## palladium(II) selenide (PdSe) (#225)
LDA results
average DOS within approximately ±0.2 eV of the Fermi level: 0.564 states/eV per atom
avg. Fermi velocity v$_F$: 9.617 10⁵ m/s

## NaCu2 (Fd-3m)
WC results
average DOS within approximately ±0.2 eV of the Fermi level: 0.277 states/eV per atom